Computed values

Task: estimate the HSE06 on r2SCAN geometries result for an In atom (bonded to 6 O; 3.01 Å from the defect) at an O vacancy with one H 2.3 Å away (charge -1; as H on metal; the missing O was bonded to 4 In; the metals nearest to the vacant site are Ga at 1.6 Å, In at 2.2 Å, In at 2.3 Å, In at 2.6 Å and In at 3.7 Å) in amorphous In-Ga mixed oxide with a molar In-to-Ga ratio of 3:1 (remark: such values missed their lab check, which had only other elements; a learned potential made the glass; it may ionize in a larger cell; metals trap two of the electrons, and in HSE06 such forms are almost never as stable as charge +1).
Answer: C_Q (e²qQ/h) of ¹¹⁵In 231 MHz

Task: estimate the DFT (r2SCAN) result for an In atom (with a share of the trapped electrons; neighbours O at 2.20, 2.22, 2.23 and 2.48 Å; nearest metal Ga at 2.67 Å; 2.86 Å from the defect) at interstitial H (charge -1; as a hydroxyl; nearest metals In at 2.5 Å, In at 2.5 Å, Zn at 2.9 Å, In at 2.9 Å and Zn at 3.0 Å) in amorphous multicomponent oxide with In, Ga and Zn cations in a mole ratio of 2:1:3 (remark: such values missed their lab check, which had only other elements; a learned potential made the glass; metals trap two of the electrons, and in HSE06 such forms are almost never as stable as charge +1; includes a lasting rearrangement of the glass).
Answer: C_Q (e²qQ/h) of ¹¹⁵In 275 MHz and quadrupolar asymmetry parameter η$_Q$ 0.26

Task: estimate the HSE06 on r2SCAN geometries result for an In atom (bonded to 5 O at 2.07 to 2.20 Å) in amorphous In-Zn oxide (In:Zn = 2:1) (defect-free, quenched sample 4) (remark: such values missed their lab check, which had only other elements; a learned potential made the glass).
Answer: C_Q (e²qQ/h) of ¹¹⁵In 201 MHz

Q: What does HSE06 on r2SCAN geometries give for an In atom (bonded to 5 O at 2.06 to 2.53 Å) in amorphous In-Zn mixed oxide with a molar In-to-Zn ratio of 1:2 (non-defective cell, melt-quench realization 7) (remark: such values missed their lab check, which had only other elements; a learned potential made the glass; the sign means little, as η is near 1)?
A: The C_Q (e²qQ/h) of ¹¹⁵In is -210 MHz.

Task: estimate the LAK on r2SCAN geometries result for an In atom (bonded to 5 O; to 6 O without the defect; 2.71 Å from the defect) at an O vacancy (charge 0; the missing O was bonded to 4 In; nearest metals In at 1.9 Å, In at 2.2 Å, In at 2.3 Å, In at 2.7 Å and In at 3.9 Å) in amorphous multicomponent oxide with In, Ga and Zn cations in a mole ratio of 4:1:1 (remark: such values missed their lab check, which had only other elements; a learned potential made the glass).
Answer: C_Q (e²qQ/h) of ¹¹⁵In -179 MHz

Task: estimate the HSE06 on r2SCAN geometries result for an In atom (bonded to 4 O at 2.02 to 2.10 Å) in amorphous In-Ga oxide (In:Ga = 1:2) (defect-free, quenched sample 7) (remark: such values missed their lab check, which had only other elements; a learned potential made the glass).
Answer: C_Q (e²qQ/h) of ¹¹⁵In -305 MHz

Q: What does HSE06 on r2SCAN geometries give for an In atom (bonded to 6 O; to 5 O without the defect; 3.73 Å from the defect) at interstitial H (charge -1; as a hydroxyl; nearest metals Ga at 2.6 Å, In at 2.6 Å, In at 2.6 Å, Ga at 3.1 Å and In at 3.2 Å) in amorphous In-Ga oxide (In:Ga = 1:1) (remark: such values missed their lab check, which had only other elements; a learned potential made the glass; it may ionize in a larger cell; metals trap two of the electrons, and in HSE06 such forms are almost never as stable as charge +1; includes a lasting rearrangement of the glass)?
A: The C_Q (e²qQ/h) of ¹¹⁵In is 406 MHz.

Task: estimate the HSE06 on r2SCAN geometries result for an In atom (bonded to 6 O; to 5 O without the defect; 3.61 Å from the defect) at interstitial H (charge +1; as a hydroxyl; nearest metals In at 2.6 Å, In at 2.7 Å, In at 2.8 Å, In at 2.9 Å and In at 2.9 Å) in amorphous In$_2$O$_3$ (remark: such values missed their lab check, which had only other elements; a learned potential made the glass).
Answer: C_Q (e²qQ/h) of ¹¹⁵In 280 MHz

Task: estimate the LAK on r2SCAN geometries result for an In atom (neighbours O at 2.06, 2.10, 2.14, 2.17 and 2.50 Å; nearest metal In at 3.15 Å; 2.62 Å from the defect) at interstitial H (charge +1; as a hydroxyl; nearest metals Zn at 2.4 Å, In at 2.6 Å, In at 2.7 Å, In at 3.0 Å and In at 3.1 Å) in amorphous In-Zn mixed oxide with a molar In-to-Zn ratio of 5:1 (remark: such values missed their lab check, which had only other elements; a learned potential made the glass; the sign means little, as η is near 1).
Answer: C_Q (e²qQ/h) of ¹¹⁵In 263 MHz and quadrupolar asymmetry parameter η$_Q$ 0.99

Q: What does HSE06 on r2SCAN geometries give for an In atom (bonded to 5 O at 2.08 to 2.19 Å) in amorphous multicomponent oxide with In, Ga and Zn cations in a mole ratio of 10:1:1 (non-defective cell, melt-quench realization 5) (remark: such values missed their lab check, which had only other elements; a learned potential made the glass)?
A: The C_Q (e²qQ/h) of ¹¹⁵In is 241 MHz.

Q: What does DFT (r2SCAN) give for an In atom (bonded to 6 O; 2.99 Å from the defect) at interstitial H (charge -1; as a hydroxyl; nearest metals Ga at 2.4 Å, Ga at 2.4 Å, In at 3.0 Å, In at 3.0 Å and Zn at 3.3 Å) in amorphous In-Ga-Zn oxide (In:Ga:Zn = 3:1:1) (remark: such values missed their lab check, which had only other elements; a learned potential made the glass; metals trap two of the electrons, and in HSE06 such forms are almost never as stable as charge +1; includes a lasting rearrangement of the glass)?
A: The C_Q (e²qQ/h) of ¹¹⁵In is -159 MHz and the quadrupolar asymmetry parameter η$_Q$ is 0.78.

Q: What does LAK on r2SCAN geometries give for an In atom (bonded to 6 O; to 5 O without the defect; 2.80 Å from the defect) at interstitial H (charge -1; as a hydroxyl; nearest metals Ga at 2.3 Å, In at 2.8 Å, In at 2.8 Å, In at 2.9 Å and Ga at 2.9 Å) in amorphous In-Ga-Zn oxide (In:Ga:Zn = 2:3:1) (remark: such values missed their lab check, which had only other elements; a learned potential made the glass; metals trap two of the electrons, and in HSE06 such forms are almost never as stable as charge +1; includes a lasting rearrangement of the glass)?
A: The C_Q (e²qQ/h) of ¹¹⁵In is -328 MHz.

Q: What does DFT (r2SCAN) give for an In atom (bonded to 7 O; 3.62 Å from the defect) at interstitial H (charge -1; as H on metal; nearest metals In at 2.0 Å, In at 2.0 Å, Ga at 3.0 Å, Ga at 3.2 Å and In at 3.5 Å) in amorphous In-Ga oxide (In:Ga = 2:1) (remark: such values missed their lab check, which had only other elements; a learned potential made the glass; usually not the lowest form at this charge; includes a lasting rearrangement of the glass)?
A: The C_Q (e²qQ/h) of ¹¹⁵In is 110 MHz and the quadrupolar asymmetry parameter η$_Q$ is 0.69.

Q: What does HSE06 on r2SCAN geometries give for an In atom (bonded to 6 O; 2.85 Å from the defect) at an O vacancy holding two H (charge +2; as one H on metal and a hydroxyl; the missing O was bonded to 3 In and 1 Ga; nearest metals In at 2.1 Å, In at 2.2 Å, Ga at 2.4 Å, In at 2.4 Å and Ga at 3.7 Å) in amorphous multicomponent oxide with In, Ga and Zn cations in a mole ratio of 3:2:1 (remark: such values missed their lab check, which had only other elements; a learned potential made the glass)?
A: The C_Q (e²qQ/h) of ¹¹⁵In is 214 MHz.

Q: What does DFT (r2SCAN) give for an In atom (bonded to 4 O; to 5 O without the defect; 2.48 Å from the defect) at an O vacancy holding one H (charge +1; as H on metal; the missing O was bonded to 2 In and 1 Ga; nearest metals Ga at 1.8 Å, In at 2.5 Å, In at 2.5 Å, Zn at 3.2 Å and In at 3.6 Å) in amorphous multicomponent oxide with In, Ga and Zn cations in a mole ratio of 5:1:6 (remark: such values missed their lab check, which had only other elements; a learned potential made the glass)?
A: The C_Q (e²qQ/h) of ¹¹⁵In is -375 MHz and the quadrupolar asymmetry parameter η$_Q$ is 0.81.

Q: What does DFT (r2SCAN) give for an In atom (bonded to 5 O; 3.97 Å from the defect) at an O vacancy holding one H (charge -1; as H on metal; the missing O was bonded to 1 In, 2 Ga and 1 Zn; nearest metals Ga at 1.6 Å, Ga at 1.6 Å, Zn at 2.1 Å, In at 2.1 Å and In at 3.7 Å) in amorphous multicomponent oxide with In, Ga and Zn cations in a mole ratio of 2:1:1 (remark: such values missed their lab check, which had only other elements; a learned potential made the glass; it may ionize in a larger cell; metals trap two of the electrons, and in HSE06 such forms are almost never as stable as charge +1)?
A: The C_Q (e²qQ/h) of ¹¹⁵In is 201 MHz and the quadrupolar asymmetry parameter η$_Q$ is 0.54.